Calculated properties

Within ωB97M-V/SMD//B3LYP-D4 with 12 explicit outer waters plus a DLPNO-CCSD(T) correction found without them, the aqueous equilibrium [MoO2F3(H2O)]⁻ ⇌ [MoO2F3(OH)]²⁻ + H⁺ (remark: the same calculation in ωB97M-V/SMD missed its lab check; the method's mean absolute error on like measurements is 1.9 log units) is found to have a −log Ka at 25 °C of 8.0.

a substrate-free ZrO2 film with a thickness of 8 cation layers, cut parallel to the (101) plane of the polar Pca21 crystal (c-axis polarization, substitution of 2 F for one O on both sides of the slab (2 per side, cell area 37 Å²)) was studied in r2SCAN on r2SCAN+rVV10 geometries (remark: not checked against measurements; it may have no barrier to the lower form; only metastable), where its ΔE_vac (P+ surface minus P− surface) equals -2.47 eV.

Dissolved Co in WN in Pm-3m (rich limits set by the pure elements or spontaneous vacancies, ignoring other compounds) was studied in PBEsol on r2SCAN geometries (remark: not checked against measurements; this route is in doubt), where its activation energy for interstitial diffusion at equilibrium under W-rich conditions, referenced to the most stable site equals 5.48 eV and its activation energy for interstitial diffusion at equilibrium under N-rich conditions, referenced to the most stable site equals 5.48 eV.

polar orthorhombic (Pca21) HfO2 with Ni on 3.12% of the cation sites and compensating vacancies on 1.56% of the O sites (stress-free, one quasi-random Hf31NiO63 cell) was studied in r2SCAN+rVV10, where its average low-frequency dielectric constant at constant strain equals 20.5, its static k value along the long a-axis at fixed strain equals 18.5, its static dielectric tensor component ε22 at constant strain equals 22.0 and its static dielectric constant parallel to the polarization axis c at constant strain equals 21.2.

La-substituted wurtzite AlN (16.7% of all cation sites) with substitution limited to every second c-plane cation layer (stress: 0, cell: Al40La8N48, polarization switching: homogeneous, path: via layered hexagonal) was studied in r2SCAN+rVV10, where its mean anion displacement between the two polarization states, relative to the cations equals 1.249 Å and its average dynamical charge per anion along the switching path equals -2.91 e.

F-decorated O vacancy near the interface of amorphous HfO2 on amorphous SiO2 (z = 0.3 Å into amorphous HfO2, with z = 0 at interface 1) was studied in HISS (remark: one site in one model; a metastable level in HSE06; the same calculation in HSE06 missed its lab check), where its (0/-1) charge transition level above the VBM of amorphous HfO2 equals 3.04 eV.

the N2H4/Si0.5Ge0.5(100) adsorption system, clean p(2×2) substrate with buckled dimers (adsorbed as the whole molecule, 0.82 per square nanometre) was studied in r2SCAN+rVV10 (remark: one random arrangement of the alloy), where its sum of the net atomic Bader charges over the adsorbate equals -0.02 e and its adsorbate-induced shift of the vacuum level equals -0.45 eV.

Within r²SCAN, Al on Zn's site next to a vacancy of Zn in InGaZnO4 in P2/m (Ga and Zn ordered in rows, charge -1, atom: O with 3 In at 2.09 to 2.10 Å, 2.0 Å from the defect) is found to have a net Bader charge on O in the ground state of -1.22 e and an O Bader charge variation ΔQ with respect to the perfect lattice of 0.06 e.

Within harmonic transition-state theory on optB88-vdW//rev-vdW-DF2, the bond-breaking step MoO2Br2* → MoOBr2* + O* on bromine-precovered molybdenum (110), 5.3 Br nm⁻² (cell cross-section 1.12 nm^2) (remark: the same calculation in rev-vdW-DF2 missed its lab check on clean surfaces' barriers; the layer rearranges into a higher form than its reference, and a lower one may exist; the saddle has no imaginary mode on a rigid slab; may be too fast, as any rise to the separated fragments isn't counted) is found to have a log10(kf/s⁻¹) at 200 °C of 11.7, a log10(kf/s⁻¹) at 300 °C of 11.9 and a log10(kf/s⁻¹) at 400 °C of 12.0.

the gas-phase reaction AlH2(CH3) → Al(CH3) + H2 was studied in RPBE//PBE0-D3(BJ) (remark: the same calculation in ωB97M-V missed its lab check), where its ΔH_298K of reaction equals 99.3 kJ mol⁻¹.

Within r2SCAN on r2SCAN+rVV10 geometries, a Si atom (in C3H9Si; bonded to 3 C, and to O of the surface) of reacted SiMe3Cl (split into C3H9Si (on O) and Cl (on Mg)) on pristine MgO (100) facet (adsorbed at an areal density of 0.71/nm²) (remark: other products may be lower) is found to have a Si Bader charge (ground state) of 2.88 e, a final-state Bader charge of Si, including the core-hole charge of 2.17 e and a gain in QTAIM electron population of the adsorbate due to the core hole (exaggerates the charge transfer) of 0.27.

N at the O position in A-La2O3 (minimum-energy configuration at every charge state) was studied in HSE (remark: the supercell may bias an open shell's anisotropy; its two charges lie on unlike sites or axes; not checked against measurements), where its (0/-1) charge transition level above the VBM at -1.5% hydrostatic volume change equals 2.313 eV, its (0/-1) charge transition level above the VBM at +1.5% hydrostatic volume change equals 2.316 eV, its ε(0/-1) − E_VBM at -2% biaxial (001) strain equals 2.347 eV, its ε(0/-1) − E_VBM at +2% biaxial (001) strain equals 2.170 eV, its Fermi level above EV at which the stable charge state changes between 0 and -1, at -1% strain under uniaxial stress along [100] equals 2.287 eV and its Fermi level above EV at which the stable charge state changes between 0 and -1, at +1% strain under uniaxial stress along [100] equals 2.294 eV.